DFT results

HSE06 hybrid DFT gives the Ga_As defect near the Al$_2$O$_3$-on-In$_{0.5}$Ga$_{0.5}$As(110) interface (0.7 Å into the In0.5Ga0.5As from interface 1, the upper (110) face of In0.5Ga0.5As against Al2O3, at a site bonded to 1 Al + 2 Ga + 1 In) (remark: one site in one model; includes a wider rearrangement of the stack; this method missed its lab check) an effective correlation energy U_eff at charge state +1 of 0.08 eV. HISS gives a near-interface V_C at the polar faces of 4H-SiC under nitrided SiO$_2$ (3.2 Å into the 4H-SiC from interface 2, the C face, (000-1), of 4H-SiC against nitrided SiO2, at a site bonded to 4 Si) (remark: one site in one model; includes a wider rearrangement of the stack; the carrier is trapped on other atoms nearby; involves a charge that breaks a bond of the interface's own; the same calculation in HSE06 missed its lab check) an effective correlation energy U_eff at charge state 0 of 1.14 eV and an effective correlation energy U_eff at charge state -1 of 0.76 eV. HISS gives N on O's site near the interface of SiO2 on Si(001) (0.5 Å from interface 2 in a-SiO$_2$, coordinated by 2 Si) (remark: one site in one model; includes a wider rearrangement of the stack; the same calculation in HSE06 missed its lab check) an effective correlation energy U_eff at charge state 0 of 0.84 eV. r2SCAN meta-GGA predicts that Ga vacancy near the pseudomorphic Al$_{0.25}$Ga$_{0.75}$N/GaN(0001) interface (1.0 Å deep in GaN from interface 1, the Ga-polar (0001) face of GaN in contact with Al$_{0.25}$Ga$_{0.75}$N, 4-fold N coordinated) (remark: one site in one model; a broken-symmetry spin state; the same calculation in HSE06 missed its lab check) has an effective correlation energy U_eff at charge state 0 of 0.90 eV. r2SCAN meta-GGA predicts that interstitial-type N defect near the boundary of non-crystalline Al$_2$O$_3$ on non-crystalline InGaZn$_4$O$_7$ (1.7 Å from interface 1 on the a-InGaZn$_4$O$_7$ side, q = +3: 1 Al + 2 O neighbours, q = -1: 1 O + 3 Zn neighbours) (remark: one site in one model; its depth differs with its charge; the same calculation in HSE06 missed its lab check) has an effective correlation energy U_eff at charge state 0 of 0.59 eV. HISS gives indium on the silicon site near the interface of a-SiO$_2$ on a-InGaZnO$_4$ (5.5 Å from interface 1 in a-SiO$_2$, coordinated by 4 O) (remark: one site in one model; involves a charge at which the stack's own anions bond to each other; the same calculation in HSE06 missed its lab check) an effective correlation energy U_eff at charge state 0 of 0.14 eV. r2SCAN meta-GGA predicts that the Ga_As defect near the HfO$_2$-on-GaAs(110) interface (5.2 Å deep in GaAs, measured from interface 1 (upper (110) face of GaAs against HfO$_2$), 4 Ga neighbours) (remark: one site in one model; its depth differs with its charge; the same calculation in HSE06 missed its lab check) has an effective correlation energy U_eff at charge state +1 of 0.25 eV. HSE06 hybrid DFT predicts that iron on the indium site near the interface of a-HfO$_2$ on a-In$_3$GaZn$_2$O$_8$ (0.7 Å from interface 2 in a-In$_3$GaZn$_2$O$_8$, coordinated by 6 O) (remark: one site in one model; includes a wider rearrangement of the stack; not converged with the cell's size) has an effective correlation energy U_eff at charge state +1 of 0.96 eV. HSE06 hybrid DFT gives a Si vacancy near the interface of HfO2/SiO2 on Si(001) (3.0 Å into the Si from interface 1, the upper (001) face of Si against SiO2, at a site bonded to 4 Si) (remark: one site in one model; a nearby site is lower; a lower state of another sort isn't counted; not converged with the cell's size; this method missed its lab check) an effective correlation energy U_eff at charge state 0 of 0.52 eV and an effective correlation energy U_eff at charge state -1 of 0.33 eV. HSE06 hybrid DFT predicts that missing O atom near the interface of a HfO$_2$ film on GaN(0001) (3.7 Å into amorphous HfO$_2$ from interface 1 (Ga face, (0001), of GaN), site bonded to 3 Hf) (remark: one site in one model; includes a wider rearrangement of the stack; not converged with the cell's size; a lower structure may be missing; this method missed its lab check) has an effective correlation energy U_eff at charge state +1 of 0.36 eV. TASK gives nitrogen on the oxygen site near the interface of a-HfO$_2$ on a-InGa$_3$Zn$_2$O$_8$ (2.3 Å from interface 1 in a-InGa$_3$Zn$_2$O$_8$, coordinated by 2 Ga and 1 In) (remark: one site in one model; includes a wider rearrangement of the stack; not converged with the cell's size; its depth differs with its charge; the same calculation in HSE06 missed its lab check) an effective correlation energy U_eff at charge state +4 of 1.30 eV and an effective correlation energy U_eff at charge state +3 of -0.05 eV. r2SCAN meta-GGA gives interstitial-type H defect near the boundary of non-crystalline Al$_2$O$_3$ on non-crystalline Si$_3$N$_4$ (0.5 Å from interface 2 in a-Al$_2$O$_3$, bonded to 1 O for q = +1 and to 2 Al for q = -1) (remark: one site in one model; the H stays a proton, with its electrons on the stack's own atoms; its depth differs with its charge; the same calculation in HSE06 missed its lab check) an effective correlation energy U_eff at charge state 0 of -3.72 eV. HSE06 hybrid DFT gives interstitial H near the interface of amorphous La2O3 on amorphous SiO2 (5.3 Å into the amorphous La2O3 from interface 2, bonded to 1 O at charge +1, bonded to 3 La at charge -1) (remark: one site in one model; the H stays a proton, with its electrons on the stack's own atoms; not converged with the cell's size; this method missed its lab check) an effective correlation energy U_eff at charge state 0 of -1.78 eV.